Simulation summary

1. ZrBa2Li2S5 (C2/m, no. 12), biaxially strained by +0.5% in the (001) plane: PBEsol (remark: without LO-TO splitting) ω_max(Γ) 454 1/cm
2. AgRbTe (P4/nmm, no. 129): r2SCAN ΔEf -0.73 eV per atom
3. SrGa4S7 (C2/c): PBEsol mean atomic volume 24.0 Å³ per atom
4. dilithium oxide (P4_2/mnm, no. 136), -1.5% uniaxial deformation along [100]: PBEsol energy relative to the unstrained structure 0.068 meV/atom, uniaxial stress (tension positive) -0.141 GPa
5. La2AsBi (R-3m): LDA N(E) within ~0.2 eV of EF 0.163 states/eV per atom, mean Fermi velocity ⟨vF⟩ 4.337 10⁵ m/s
6. ZnCd4S4Se (R3m, no. 160): HSE06 computed direct band gap 2.135 eV
7. HfCaGeO5 (C2/c, no. 15), biaxially strained by +3% in the (001) plane: PBEsol (remark: without LO-TO splitting) ω_max(Γ) 834 1/cm
8. CoRu2 (P-62m, no. 189): MACE-MPA-0 (machine-learned potential) mean atomic volume 12.9 Å³ per atom
9. MoKCs2BrF5 (I4mm, no. 107), biaxially strained by +1.5% in the (001) plane: PBEsol+DMFT max. long-lived d moment (PM state) 2.865 Bohr magnetons, maximum equal-time d-shell moment 2.972 Bohr magnetons
10. K2SCl6 (Fm-3m): PBEsol compression modulus 16 GPa
11. Cu2CaSrAs2 (P-3m1, no. 164): PBEsol compression modulus 68 GPa
12. Cu2InGaSe2O2 (Fmm2): HSE06 computed band gap 0.00 eV
13. YSc2In2N5 (Cm), +3% biaxial strain in the (001) plane: PBEsol (remark: without LO-TO splitting) ω_max(Γ) 598 1/cm
14. Ba4CaS5 (I4/mmm): rVV10 harmonic average of the effective mass of holes over crystal directions 0.620 mₑ
15. ZrTi4C4 (I4/m, no. 87): PBEsol softest optical mode frequency at q = 0 (negative if unstable) 184.1 1/cm
16. RbLiSe (P-6m2): PBEsol softest optical mode frequency at q = 0 (negative if unstable) 83.28 1/cm, lattice thermal conductivity at 300 K, averaged over x, y and z 2.233 W m-1 K-1, lattice thermal conductivity perpendicular to the c axis at 300 K 2.532 W m-1 K-1, κL along the c axis at 300 K 1.636 W m-1 K-1, orientation-averaged phonon thermal conductivity at 300 K for isotopically pure material 2.317 W m-1 K-1, ε∞ (isotropic average) 4.013